At the rev-vdW-DF2 level, the reaction Ru(dmbd)(CO)3* → Ru(CO)3* + dmbd* on Al-terminated RuAl(100) precovered with 4.3 C2H5 per nm² (1.61 nm² cell, dmbd: 2,3-dimethylbutadiene) (remark: a lower path may have been missed; DFT didn't follow the whole path) shows a breaking Ru-C bond distance at the TS of 3.13 angstrom, a ν$_{imag}$ of the transition state (magnitude, slab frozen) of 190 cm^-1, a net adsorbate charge at the transition state from Bader analysis of -1.41 e and a zero-point energy correction to the forward activation energy of -0.10 eV.
According to r²SCAN-D4/SMD//B3LYP-D4, the splitting of the Si–F bond in Si(SiH$_{3}$)$_{3}$–F (a cluster mimicking Si after halogen-based etching) by molecular water under aqueous conditions (cluster-continuum, 1 added explicit waters, pure H2O, direct pathway without adduct intermediate) (remark: this method missed its lab check) has a Gibbs free energy of association of the separated reactants into the reactant complex at 25 °C of 18.4 kJ mol⁻¹, a transition-state free energy at 25 °C for silicon–oxygen bond formation, silicon–fluorine bond cleavage and 2 hydrogen transfers, referenced to infinitely separated reactants of 88.9 kJ mol⁻¹ and a relative Gibbs energy of the post-reaction complex (25 °C, separated reactants as zero) of 27.3 kJ mol⁻¹.
At the rev-vdW-DF2 level, the band of the Mo-N stretch of N bonded to C and Mo (mixed with the C-N stretch of N bonded to C and Mo; rock of CH3 bonded to C; one mode per cell) at the reacting site after the step O-H* + Mo(NtBu)2(NMe2)2 → O-Mo(NtBu)2(NMe2)* + HNMe2 on OH-terminated α-cristobalite SiO$_{2}$(101) with 4.9 single Si-OH groups per nm² (lateral cell size 1.6 nm²) (remark: the product may have lower forms) shows a bond length averaged over the stretching bonds of 1.788 angstrom.
According to a mean-field microkinetic model on r²SCAN+rVV10//rev-vdW-DF2 (worse than guessing on published processes), thermal ALD of Cu on Cu(111) from [CuI]3, then (CH3)3CNH2 (doses: 10 Pa for 2 s then 100 Pa for 10 s, with 5 s purges) (remark: this model missed its lab check; growth may be false or begin too cold, as the functionals may put it too far downhill; unlimited, CVD-like growth from an endless supply of gas) has a net Cu atom uptake per ALD cycle at 400 °C of 0.30 atoms/nm².